Computed values

| Compound | System | Method | Remark | Result |
|---|---|---|---|---|
| amorphous InGaZnO_x (In/Ga/Zn molar ratio 1/1/4) | O atom (bonded to 2 In and 2 Zn; 3.43 Å from the defect) at an O vacancy holding one H (charge -1; as H on metal; the missing O was bonded to 1 In and 2 Zn; nearest metals Zn at 1.6 Å, Zn at 1.8 Å, In at 1.8 Å, In at 2.8 Å and Zn at 2.8 Å) | r2SCAN | such values missed their lab check; a learned potential made the glass; metals trap two of the electrons, and in HSE06 such forms are almost never as stable as charge +1 | quadrupole coupling C_Q of ¹⁷O -2.95 MHz; field-gradient asymmetry η 0.65 |
| amorphous InGaZnO_x (In/Ga/Zn molar ratio 2/3/1) | O atom (bonded to 2 In and 2 Ga; 3.97 Å from the defect) at interstitial H (charge -1; as H on metal; nearest metals Zn at 1.7 Å, Zn at 2.0 Å, In at 2.4 Å, In at 2.8 Å and Ga at 3.6 Å) | HSE06 on r2SCAN geometries | such values missed their lab check; a learned potential made the glass; usually not the lowest form at this charge; includes a lasting rearrangement of the glass | quadrupole coupling C_Q of ¹⁷O 4.13 MHz |
| low-density amorphous structure of InGaZnO4 at 4.75 grams per cubic centimetre | O atom (bonded to 2 In, 1 Ga and 1 Zn; 3.62 Å from the defect) at an O vacancy (charge +2; the missing O was bonded to 3 In and 1 Ga; nearest metals In at 2.0 Å, In at 2.2 Å, Ga at 2.4 Å, In at 2.8 Å and Zn at 3.6 Å) | LAK on r2SCAN geometries | such values missed their lab check; a learned potential made the glass; includes a lasting rearrangement of the glass | quadrupole coupling C_Q of ¹⁷O 2.86 MHz |
| amorphous In2O3 | O atom (bonded to 4 In at 2.12 to 2.40 Å), quenched sample no. 7, free of defects | HSE06 on r2SCAN geometries | such values missed their lab check; a learned potential made the glass | quadrupole coupling C_Q of ¹⁷O 3.60 MHz |
| amorphous GaZnO_x (Ga/Zn = 1/5) | O atom (bonded to 1 Ga and 3 Zn; to 1 Ga and 2 Zn without the defect; 2.94 Å from the defect) at an O vacancy (charge 0; the missing O was bonded to 1 Ga and 3 Zn; nearest metals Ga at 1.4 Å, Zn at 1.7 Å, Zn at 2.0 Å, Zn at 2.3 Å and Zn at 3.4 Å) | HSE06 on r2SCAN geometries | such values missed their lab check; a learned potential made the glass | quadrupole coupling C_Q of ¹⁷O 3.82 MHz |
| amorphous InGaO_x (In/Ga = 1/2) | O atom (bonded to 1 In and 2 Ga; 2.78 Å from the defect) at interstitial H (charge +1; as a hydroxyl; nearest metals Ga at 2.4 Å, Ga at 2.5 Å, In at 2.5 Å, Ga at 2.6 Å and In at 2.8 Å) | HSE06 on r2SCAN geometries | such values missed their lab check; a learned potential made the glass | quadrupole coupling C_Q of ¹⁷O 6.09 MHz |
| amorphous In-Ga-Zn oxide (In:Ga:Zn = 3:1:1) | O atom (bonded to 1 In, 1 Ga and 2 Zn; 2.56 Å from the defect) at an O vacancy holding one H (charge -1; as H on metal; the missing O was bonded to 2 In and 2 Zn; nearest metals Zn at 1.9 Å, In at 2.2 Å, In at 2.3 Å, Zn at 2.3 Å and Zn at 3.0 Å) | LAK on r2SCAN geometries | such values missed their lab check; a learned potential made the glass; it may ionize in a larger cell; metals trap two of the electrons, and in HSE06 such forms are almost never as stable as charge +1 | quadrupole coupling C_Q of ¹⁷O 2.80 MHz |
| amorphous In-Ga oxide (In:Ga = 3:1) | O atom (bonded to 3 In and 1 Ga; 3.89 Å from the defect) at interstitial H (charge +1; as a hydroxyl; nearest metals In at 2.5 Å, In at 2.7 Å, In at 2.9 Å, In at 3.0 Å and In at 3.1 Å) | r2SCAN | such values missed their lab check; a learned potential made the glass | quadrupole coupling C_Q of ¹⁷O 4.73 MHz; field-gradient asymmetry η 0.10 |
| amorphous InGaO_x (In/Ga = 2/1) | O atom (bonded to 2 In and 1 Ga; to 3 In and 1 Ga without the defect; 2.30 Å from the defect) at an O vacancy (charge 0; the missing O was bonded to 4 In; nearest metals In at 1.8 Å, In at 2.1 Å, In at 2.3 Å, In at 2.7 Å and Ga at 3.7 Å) | HSE06 on r2SCAN geometries | such values missed their lab check; a learned potential made the glass | quadrupole coupling C_Q of ¹⁷O 5.31 MHz |
| amorphous InGaZnO_x (In/Ga/Zn molar ratio 1/3/2) | O atom (bonded to 2 Ga and 1 Zn at 1.83 to 1.93 Å), quenched sample no. 8, free of defects | HSE06 on r2SCAN geometries | such values missed their lab check; a learned potential made the glass; the sign means little, as η is near 1 | quadrupole coupling C_Q of ¹⁷O 4.98 MHz |
| amorphous InGaO_x (In/Ga = 1/5) | O atom (bonded to 3 Ga; 2.67 Å from the defect) at an O vacancy holding one H (charge +1; as H on metal; the missing O was bonded to 3 Ga; nearest metals Ga at 1.5 Å, Ga at 1.9 Å, Ga at 3.4 Å, Ga at 3.6 Å and Ga at 3.6 Å) | HSE06 on r2SCAN geometries | such values missed their lab check; a learned potential made the glass; includes a lasting rearrangement of the glass | quadrupole coupling C_Q of ¹⁷O 5.32 MHz |
| amorphous GaZnO_x (Ga/Zn = 1/2) | O atom (bonded to 4 Zn; 2.84 Å from the defect) at an O vacancy (charge +2; the missing O was bonded to 2 Ga and 2 Zn; nearest metals Zn at 2.1 Å, Ga at 2.5 Å, Ga at 2.6 Å, Ga at 2.6 Å and Zn at 2.7 Å) | r2SCAN | such values missed their lab check; a learned potential made the glass | quadrupole coupling C_Q of ¹⁷O 2.57 MHz; field-gradient asymmetry η 0.73 |
| amorphous InZnO_x (In/Zn = 1/2) | O atom (bonded to 3 In and 1 Zn; 3.28 Å from the defect) at an O vacancy (charge 0; the missing O was bonded to 3 Zn; nearest metals Zn at 1.5 Å, Zn at 1.7 Å, Zn at 1.7 Å, Zn at 2.9 Å and Zn at 3.2 Å) | HSE06 on r2SCAN geometries | such values missed their lab check; a learned potential made the glass | quadrupole coupling C_Q of ¹⁷O -2.35 MHz |
| amorphous GaZnO_x (Ga/Zn = 1/1) | O atom (bonded to 2 Ga and 1 Zn; 2.78 Å from the defect) at an O vacancy holding one H (charge +1; as H on metal; the missing O was bonded to 2 Ga and 1 Zn; nearest metals Zn at 1.9 Å, Ga at 2.0 Å, Ga at 3.1 Å, Zn at 3.3 Å and Zn at 3.5 Å) | HSE06 on r2SCAN geometries | such values missed their lab check; a learned potential made the glass | quadrupole coupling C_Q of ¹⁷O 5.94 MHz |
| amorphous InZnO_x (In/Zn = 1/1) | O atom (bonded to 3 In and 1 Zn at 2.00 to 2.31 Å), quenched sample no. 7, free of defects | r2SCAN | such values missed their lab check; a learned potential made the glass | quadrupole coupling C_Q of ¹⁷O 2.84 MHz; field-gradient asymmetry η 0.67 |
| amorphous InZnO_x (In/Zn = 1/3) | O atom (bonded to 1 In and 3 Zn; 3.95 Å from the defect) at interstitial H (charge -1; as a hydroxyl; nearest metals Zn at 2.3 Å, Zn at 2.5 Å, Zn at 2.7 Å, In at 2.7 Å and In at 2.7 Å) | HSE06 on r2SCAN geometries | such values missed their lab check; a learned potential made the glass; it may ionize in a larger cell; metals trap two of the electrons, and in HSE06 such forms are almost never as stable as charge +1 | quadrupole coupling C_Q of ¹⁷O 2.30 MHz |
| amorphous In-Zn oxide (In:Zn = 1:5) | O atom (bonded to 2 In and 2 Zn; 3.07 Å from the defect) at an O vacancy (charge 0; the missing O was bonded to 4 Zn; nearest metals Zn at 1.7 Å, Zn at 1.7 Å, Zn at 1.8 Å, Zn at 2.4 Å and Zn at 3.2 Å) | HSE06 on r2SCAN geometries | such values missed their lab check; a learned potential made the glass | quadrupole coupling C_Q of ¹⁷O -2.00 MHz |
| amorphous InGaZnO_x (In/Ga/Zn molar ratio 2/1/3) | O atom (bonded to 1 In, 1 Ga and 2 Zn; 3.07 Å from the defect) at an O vacancy (charge +2; the missing O was bonded to 2 In and 1 Zn; nearest metals In at 2.3 Å, In at 2.5 Å, Zn at 2.8 Å, Ga at 2.9 Å and Ga at 3.0 Å) | LAK on r2SCAN geometries | such values missed their lab check; a learned potential made the glass | quadrupole coupling C_Q of ¹⁷O 3.18 MHz |
| amorphous InGaZnO_x (In/Ga/Zn molar ratio 1/3/6) | O atom (bonded to 1 In and 3 Zn; 2.94 Å from the defect) at an O vacancy with one H 4.2 Å away (charge -1; as H on metal; the missing O was bonded to 1 Ga and 3 Zn; the metals nearest to the vacant site are Zn at 1.4 Å, Zn at 1.4 Å, Zn at 1.6 Å, Zn at 3.4 Å and Zn at 3.4 Å) | HSE06 on r2SCAN geometries | such values missed their lab check; a learned potential made the glass; metals trap two of the electrons, and in HSE06 such forms are almost never as stable as charge +1 | quadrupole coupling C_Q of ¹⁷O -1.82 MHz |
| amorphous GaZnO_x (Ga/Zn = 2/1) | O atom (bonded to 1 Ga and 2 Zn; 2.39 Å from the defect) at interstitial H (charge -1; as H on metal; nearest metals Ga at 1.7 Å, Ga at 1.8 Å, Zn at 2.7 Å, Zn at 3.0 Å and Ga at 3.1 Å) | LAK on r2SCAN geometries | such values missed their lab check; a learned potential made the glass; usually not the lowest form at this charge | quadrupole coupling C_Q of ¹⁷O 3.98 MHz |
| amorphous InGaZnO_x (In/Ga/Zn molar ratio 2/1/1) | O atom (bonded to 1 In, 2 Ga and 1 Zn; 2.76 Å from the defect) at an O vacancy holding one H (charge -1; as H on metal; the missing O was bonded to 2 In and 1 Ga; nearest metals In at 2.0 Å, In at 2.1 Å, Ga at 2.1 Å, Zn at 2.7 Å and Zn at 3.2 Å) | r2SCAN | such values missed their lab check; a learned potential made the glass; it may ionize in a larger cell; metals trap two of the electrons, and in HSE06 such forms are almost never as stable as charge +1 | quadrupole coupling C_Q of ¹⁷O -2.68 MHz; field-gradient asymmetry η 0.84 |
| amorphous InZnO_x (In/Zn = 5/1) | O atom (neighbours Zn at 1.97 Å (which has 4 O), In at 2.10 Å (5 O), Zn at 2.10 Å (4 O), In at 2.33 Å (6 O); 1.61 Å from the defect) at an O vacancy (charge +2; the missing O was bonded to 1 In and 2 Zn; nearest metals Zn at 2.0 Å, Zn at 2.1 Å, In at 2.3 Å, Zn at 3.2 Å and In at 3.6 Å) | r2SCAN | such values missed their lab check; a learned potential made the glass; the sign means little, as η is near 1 | quadrupole coupling C_Q of ¹⁷O -2.51 MHz; field-gradient asymmetry η 0.98 |
| amorphous InGaZnO_x (In/Ga/Zn molar ratio 3/2/1) | O atom (bonded to 2 In and 1 Ga; to 2 In, 1 Ga and 1 Zn without the defect; 1.80 Å from the defect) at interstitial H (charge -1; as a hydroxyl; nearest metals Zn at 2.4 Å, Ga at 2.4 Å, Ga at 2.5 Å, Ga at 2.7 Å and In at 2.9 Å) | r2SCAN | such values missed their lab check; a learned potential made the glass; metals trap two of the electrons, and in HSE06 such forms are almost never as stable as charge +1; includes a lasting rearrangement of the glass | quadrupole coupling C_Q of ¹⁷O -3.75 MHz; field-gradient asymmetry η 0.66 |
| amorphous InZnO_x (In/Zn = 2/1) | O atom (bonded to 3 In; 1.73 Å from the defect) at interstitial H (charge -1; as a hydroxyl; nearest metals Zn at 2.4 Å, In at 2.8 Å, In at 2.9 Å, In at 3.0 Å and In at 3.1 Å) | HSE06 on r2SCAN geometries | such values missed their lab check; a learned potential made the glass; metals trap two of the electrons, and in HSE06 such forms are almost never as stable as charge +1; the sign means little, as η is near 1 | quadrupole coupling C_Q of ¹⁷O 2.23 MHz |